DFT results

| compound | symmetry | functional | result |
|---|---|---|---|
| Au5Zn5Al | P-1, #2 | r2SCAN | formation energy -0.19 eV/atom |
| Cs2NaCoO4 | P21/m | r2SCAN+U | mean Bader charge (Cs) 0.85 e; mean Bader charge (Na) 0.88 e; mean Bader charge (Co) 1.61 e; mean Bader charge (O) -1.05 e |
| BaPd4Ga4 | I4/m, #87 | r2SCAN | elastic constant (C11) 112 GPa; elastic constant (C12) 83.1 GPa; elastic constant (C13) 83.4 GPa; elastic constant (C33) 142 GPa; elastic constant (C44) 24.5 GPa; elastic constant (C66) 44.9 GPa |
| Rb2PbW3O12 | R-3m, #166 | r2SCAN | electron mass (in the ab plane) 2.5 m_e; electron mass (along c) 2.1 m_e |